Simulation summary

Ba2YAg5S6 (C2/m, monoclinic) (+1% biaxial strain in the (010) plane) was studied in DFT-PBEsol, where its strain energy equals 1.532 meV per atom and its mean in-plane stress σ∥ (positive = tensile) equals 1.093 GPa. Within r2SCAN+D3(BJ), CaCdAsH (P6_3mc, hexagonal) (+1.5% uniaxial strain along [11-20], other dimensions held) is found to have a strain energy of 1.431 meV per atom and a uniaxial tensile stress (negative in compression) of 1.524 GPa. InAl2N3 (P3m1, trigonal) (+2.25% biaxial strain in the (10-10) plane) was studied in PET-OMat-S (machine-learned potential), where its strain energy equals 12.41 meV per atom and its mean in-plane stress σ∥ (positive = tensile) equals 7.042 GPa. BeO2 (Pa-3) (+1% biaxial strain in the (001) plane) was studied in rMS-RPBEl, where its strain energy equals 1.141 meV per atom and its mean in-plane stress σ∥ (positive = tensile) equals 3.141 GPa. LiCdPTe4 (I-4) (-2.4% uniaxial strain along [110], other dimensions held) was studied in PET-OMat-S (machine-learned potential), where its strain energy equals 1.406 meV per atom and its uniaxial tensile stress (negative in compression) equals -0.525 GPa. Within DFT-PBEsol, delafossite AgAlO2 (R-3m) (+1.5% biaxial strain in the (10-10) plane, other dimensions held) is found to have a strain energy of 6.486 meV per atom and a mean in-plane stress σ∥ (positive = tensile) of 6.487 GPa. ilmenite-type ZnTiO3 (+2.25% uniaxial strain along [0001]) was studied in r2SCAN+D3(BJ)-ATM, where its strain energy equals 3.573 meV per atom and its uniaxial tensile stress (negative in compression) equals 4.978 GPa. Cu2ZnGeTe4 (I-4) (-1% uniaxial strain along [100]) was studied in r2SCAN+D3(BJ)-ATM, where its strain energy equals 0.399 meV per atom and its uniaxial tensile stress (negative in compression) equals -0.471 GPa.